Calculated properties

With harmonic transition-state theory on r2SCAN+rVV10//rev-vdW-DF2, we obtain for the reaction CH3OH* → CH3O* + H* on Ru(10-15) precovered with 1.8 (Cp) per nm² (1.69 nm² cell) (remark: the same calculation in rev-vdW-DF2 missed its lab check on clean surfaces' barriers) a log10(k_f/s⁻¹) at 200 °C of 8.3, a log10(k_f/s⁻¹) at 300 °C of 9.1, a log10(k_f/s⁻¹) at 400 °C of 9.7 and a log10(k_rev/s⁻¹) at 300 °C, per site at unit coverages of -0.6. With rev-vdW-DF2, we obtain for the reaction Ni(CH2CHCH2)(Cp)* → Ni(CH2CHCH)(Cp)* + H* on Ni/Si-terminated NiSi(111) precovered with 1.7 CH2CHCH2 per nm² (1.16 nm² surface supercell) (remark: this method missed its lab check on clean surfaces' barriers) a reaction barrier measured from the adsorbed reactant of 1.13 eV and a saddle-point energy with respect to the gaseous reactant of -0.73 eV. With r2SCAN+rVV10, we obtain for the reaction O-H* + SiCl4 + MeNH2 → O-SiCl3* + MeNH2·HCl (first ligand exchange) on α-cristobalite SiO2(101) with a single-silanol density of 4.9 nm⁻² (1.63 nm² surface cell) (remark: this method missed its lab check on barriers) an energy barrier relative to the adsorbed reactants of 0.47 eV, an E(TS) − E(separated reactants) of -0.90 eV, a ΔE‡_rev (adsorbed products → TS) of 1.62 eV and a maximum rise in energy from any state to a later one on the full reaction and desorption profile of 1.58 eV. With PBEsol on HSE06 geometries, we obtain for vanadium incorporated on the Zn sublattice in wurtzite ZnO (charge +1, spin 1, about C3v symmetry, nucleus: V with 4 O at 1.91 to 1.92 Å, part of the defect and with the most spin) (remark: not checked against measurements) a ⁵¹V quadrupolar coupling constant of -0.03 MHz.